Calculated properties

compound & symmetry & method & remark & result \\
\hline
potassium selenide (110) with a lanthanum hafnate (110) overlayer & - & r2SCAN+rVV10 & - & work of separation 0.569 J/m²; shortest distance across 2.63 Å; interface dipole -0.121 eV \\
Ti$_6$Ga$_2$H (titanium gallium hydride) & Fm-3m & r2SCAN & - & formation energy -0.41 eV/atom \\
CaMg$_2$Bi$_2$(0001) with a LaCd(111) overlayer & - & r2SCAN+rVV10 & this method failed a lab check: work of separation & work of separation 1.50 J/m² \\
CuAl(11-2) with a Nb$_4$AlC$_3$(0001) overlayer & - & r2SCAN+rVV10 & - & work of separation 3.65 J/m²; shortest distance across 2.56 Å; contact potential 0.167 eV \\
a-HfO$_2$ covered by IrTi & - & r2SCAN with HSE06 band edges & a learned potential made the glass; doubtful & hole barrier 3.99 eV \\
barium peroxide (001) with a lanthanum nitride (100) overlayer & - & r2SCAN+rVV10 & - & work of separation 1.19 J/m²; shortest distance across 2.44 Å; interface dipole 0.180 eV \\
lead fluoride (111)/beryllium sulfide (111)B interface, lattice match 2 & - & r2SCAN+rVV10 with HSE06 band edges & - & valence offset (film less substrate) -2.29 eV; conduction offset (film less substrate) -0.944 eV \\
Ir(111) on LaInO3(100) (orthorhombic perovskite structure) & - & r2SCAN+rVV10 & this method failed a lab check: a work of adhesion's change between two substrates & work of separation 1.75 J/m²; work of adhesion (at most twice the metal's surface energy) 1.75 J/m²; contact angle 113 degrees \\
P-3m1 BaMg2As2(0001) on I4/mmm Pr2O2Te(101), fit 2 & - & r2SCAN+rVV10 with HSE06 band edges & 4f levels left out & valence offset (film less substrate) 0.545 eV; conduction offset (film less substrate) -0.128 eV \\
thallium indium disulfide (0001)/AlInN$_2$(110) [wurtzite (10-10)] interface & - & r2SCAN+rVV10 with HSE06 band edges & - & valence offset (film less substrate) 1.42 eV; conduction offset (film less substrate) -0.314 eV \\
cobalt(0001) on top of tantalum pentoxide (111) & - & r2SCAN+rVV10 with HSE06 band edges & - & electron barrier 1.15 eV \\
RbTmO$_2$(0001) with a palladium diantimonide (111) overlayer & - & r2SCAN+rVV10 & this method failed a lab check: work of separation & work of separation 0.379 J/m² \\
interface of In$_{0.125}$Al$_{0.3125}$Ga$_{0.5625}$N with Al$_x$Ga$_{1-x}$N (x = 0.125), (0001) orientation, at the in-plane lattice constant of GaN & - & HSE06 + spin-orbit coupling & this method failed a lab check: barrier for holes & hole barrier from the first layer into the second 0.0866 eV \\
distrontium silicide (100) contacted by Mo$_5$Ge$_3$(100) & - & r2SCAN+rVV10 with HSE06 band edges & this method failed a lab check: a barrier's change between two metals on one substrate & electron barrier 0.223 eV; hole barrier 0.569 eV \\
pentatungsten trisilicide (100) with a lithium(100) overlayer & - & r2SCAN+rVV10 & - & work of separation 2.22 J/m²; shortest distance across 2.44 Å; contact potential -1.35 eV \\
MoGe (molybdenum germanide) & P2$_1$3 & r2SCAN & - & work of adhesion to sapphire(0001) by r2SCAN 0.69 J/m²; energy of the interface with sapphire(0001) by r2SCAN 2.95 J/m²; wetting ratio with sapphire(0001) by r2SCAN 0.20 \\
ruthenium(0001) with a molybdenum(100) overlayer & - & r2SCAN+rVV10 & - & work of separation 5.12 J/m²; shortest distance across 2.49 Å; contact potential -1.26 eV \\
PrMg(110) with a cobalt digermanide (201) overlayer & - & r2SCAN+rVV10 & - & work of separation 2.60 J/m²; shortest distance across 2.62 Å; contact potential 1.34 eV \\
tungsten diselenide (0001) with a ruthenium diantimonide (010) overlayer & - & r2SCAN+rVV10 & - & work of separation 0.333 J/m²; shortest distance across 3.62 Å; interface dipole 0.0507 eV \\
a-Al$_{0.6}$Si$_{0.4}$O$_{1.03}$N$_{0.44}$ deposited on gallium nitride & - & dielectric-dependent PBE0 & a learned potential made the glass & calculated insulator gap 6.30 eV \\
interface of Al$_{0.8125}$Ga$_{0.1875}$As$_{0.5}$P$_{0.5}$ with Al$_{0.375}$Ga$_{0.625}$As$_{0.25}$P$_{0.75}$, (110) orientation, at the in-plane lattice constant of AlAs$_{0.9375}$P$_{0.0625}$ & - & HSE06 + spin-orbit coupling & - & electron barrier from the first layer into the second 0.150 eV; hole barrier from the first layer into the second -0.198 eV; calculated first layer's gap 1.99 eV; calculated second layer's gap 1.95 eV \\
Sr$_4$As$_2$O(101)/silver aluminum telluride (110) interface & - & r2SCAN+rVV10 with HSE06 band edges & - & valence offset (film less substrate) 0.722 eV; conduction offset (film less substrate) 0.508 eV \\
Pm-3m ScPt(110) on Pnma PtSi(101) & - & r2SCAN+rVV10 & - & work of separation 2.96 J/m²; shortest distance across 2.55 Å; contact potential -1.39 eV \\
tin telluride (100)/Ba$_3$In$_2$O$_6$(001) interface & - & r2SCAN+rVV10 with HSE06 band edges & - & valence offset (film less substrate) 2.64 eV; conduction offset (film less substrate) 0.777 eV \\
2L-TaNi$_2$TeSe & - & r2SCAN+rVV10 & - & normal stiffness 53.8 GPa/nm; shear stiffness 14.4 GPa/nm; gap between the layers' outermost nuclei 3.28 Å \\
aluminum phosphide (110) with a NbIr(110) overlayer & - & r2SCAN+rVV10 & - & shortest distance across 2.40 Å; interface dipole -0.0195 eV \\
P-3m1 Ta2C(01-11) on P6/mmm BaAg5(10-10) & - & r2SCAN+rVV10 & - & work of separation 2.09 J/m²; shortest distance across 2.64 Å; contact potential 0.397 eV \\
amorphous Ta0.6Zn0.4O1.9 on GaN & - & r2SCAN with hybrid band edges & a learned potential made the glass; this method failed a lab check: barrier for electrons & electron barrier 1.39 eV \\
barium peroxide (110) with a calcium chloride (100) overlayer & - & r2SCAN+rVV10 & - & work of separation 0.359 J/m²; shortest distance across 2.15 Å; interface dipole 2.23 eV \\
bilayer with WSi$_2$N$_4$ on top of HfSSe & - & HSE06 with r2SCAN's spin-orbit shift & - & calculated lower sheet's gap 1.41 eV; calculated upper sheet's gap 2.73 eV \\
GaN/In0.125Al0.6875Ga0.1875N on GaN(10−10) & - & HSE06 + spin-orbit coupling & - & electron barrier from the first layer into the second 0.274 eV; calculated first layer's gap 3.22 eV \\
1L gallium telluride on a molybdenum(110) electrode & - & r2SCAN+rVV10 & - & unrelaxed work of separation 1.36 J/m²; spacing 2.55 Å; work function of the contact 4.62 eV; change of vacuum level on adding the sheet -0.412 eV \\